Computed values

Within DFT-r2SCAN, monoclinic Lu6Te2S (space group C2/m) is found to have a mean Lu-site bond distance (CN = 6) of 3.191 Å. Within DFT-r2SCAN, monoclinic LuV2O6 (space group C2/m) is found to have a mean Lu-site bond distance (CN = 6) of 2.237 Å. Within DFT-HSE06, monoclinic Ca2Lu3ScO8 (space group Cm) is found to have a mean Lu-site bond distance (CN = 6) of 2.236 Å. Within DFT-r2SCAN, monoclinic LuScTl2Se4 (space group P2/m) is found to have a mean Lu-site bond distance (CN = 6) of 2.809 Å.